Computed values

rock-salt titanium carbide (Fm-3m), uniaxial strain ∥ [001]: +1.5%
functional: PBEsol
calculated E_g: 0.0 eV

ScGaCO (R-3m)
functional: sX-LDA
calculated E_g: 1.1 eV

WSiC2 (P63mc)
functional: r²SCAN
calculated E_g: 0.0 eV

LaPd4Zn (Cmmm), -4.5% (100) biaxial strain, out-of-plane dimension fixed
functional: AM05
calculated E_g: 0.0 eV

MgGaAl (I4mm)
functional: HSE12s
calculated E_g: 0.0 eV

Au5Sn (R32), pressure: 5 GPa
functional: HSE06
calculated E_g: 0.0 eV
experimental value: Au5Sn (R32) at ambient pressure: band gap = 0 eV (a metal, no gap)

BaSrFe4P4 (Cmmm)
functional: PBEsol
calculated E_g: 0.0 eV

Na4H2O2BrCl (Pm)
functional: SCAN0
calculated E_g: 6.1 eV

B3As2Sb (P3m1), biaxially strained by -2.25% in the (10-10) plane
functional: GW (G0W0@r²SCAN)
calculated E_g: 1.1 eV

Sc2IrPd (Cmmm)
functional: r²SCAN
calculated E_g: 0.0 eV

PrFe2SiGe (Cmcm)
functional: PBEsol+SOC
calculated E_g: 0.0 eV

SnZnSe2 (P63mc)
functional: HISS+SOC
calculated E_g: 0.8 eV